Simulation summary

We ran r2SCAN meta-GGA on wurtzite GaN with La on 8.33% of the cation sites (stress-free, one quasi-random Ga44La4N48 cell) (remark: the same calculation in r2SCAN+rVV10 missed its lab check) and found that its optical permittivity perpendicular to c is 5.81 and its optical permittivity along c is 5.94.

When the unimolecular gas-phase decomposition of TaCl3(NH2) to TaCl3 + NH2 is calculated with r²SCAN-D4//ωB97X-D3(BJ) (remark: not checked against measurements; a ground state's spin is unsure), the bond dissociation energy at 0 K is 3.98 eV.

We ran GGA-PBEsol on the coincidence interface of Cu(111) with O-terminated α-Al2O3(0001) (matched at 13:4 surface cells, rotated by 13.9°, Al2O3 strained by -4.2% and -4.2%) (remark: not checked against measurements; an idealized interface; the partner is strained, as a thick film wouldn't be; the bare oxygen-rich face may have a lower form; its electronic or magnetic state is unsure) and found that its work of cleaving inside the Cu, leaving its interfacial layer attached is 3.31 J/m².

When MoCl4(ads) → MoCl3(ads) + Cl(ads) on Mo(110) at a C2H5 precoverage of 3.6 nm⁻² (1.12 nm² cell) is calculated with harmonic transition-state theory on optB88-vdW//rev-vdW-DF2 (remark: the same calculation in rev-vdW-DF2 missed its lab check on clean surfaces' barriers; it may split as it lands; may be too fast, as any rise to the separated fragments isn't counted; further bonds break past the saddle), the log10 of the forward rate constant in s⁻¹ (200 °C) is 11.6, the log10 of the forward rate constant in s⁻¹ (300 °C) is 11.7 and the log10 of the forward rate constant in s⁻¹ (400 °C) is 11.8.

We ran GGA-PBEsol on tetragonal (P42/nmc) Hf0.5Zr0.5O2 with Ce on 6.25% of the cation sites (clamped to the polar phase's (111) plane at -1% biaxial strain, in its own lowest orientation, one quasi-random Hf15Zr15Ce2O64 cell) (remark: the same calculation in r2SCAN+rVV10 missed its lab check) and found that its energy relative to the polar Pca21 film is 34.0 meV per formula unit.

We ran RPBE on interstitial Ni in Ni2Al3 (P-3m1) (remark: the same calculation in r2SCAN missed its lab check on diffusion in compounds) and found that its migration barrier (in the basal plane) is 2.30 eV and its activation energy of diffusion, formation plus migration (in the basal plane, stoichiometric crystal at 300 °C) is 2.82 eV.

We ran PBE0-D3(BJ)/SMD//B3LYP-D4 on the oxidative attack of HO2⁻ on the Si–Si bond of the SiF3–SiH3 cluster model of Si in water (3 further explicit waters, etchant at 1 mol/L, multistep oxidation) (remark: this method missed its lab check; in ωB97M-V/SMD it lies below a neighboring minimum, so is no barrier from that side) and found that its Gibbs energy of the second transition state relative to the separated reactants (2 H transfers, 25 °C) is 1.9 kJ/mol and its Gibbs energy of the fourth transition state relative to the separated reactants (Si-O breaks, 25 °C) is -26.7 kJ/mol.

When Fe-substituted m-phase Hf0.5Zr0.5O2 (P21/c) with a Fe cation fraction of 18.8% and a compensating O-vacancy fraction of 4.69% (stress-free, one quasi-random Hf13Zr13Fe6O61 cell) is calculated with r²SCAN+rVV10 (remark: an electronic state is unsure), the mean Bader charge of Fe is 1.86 e, the mean Bader charge of Hf is 2.71 e, the mean Bader charge of Zr is 2.68 e and the mean Bader charge of O is -1.33 e.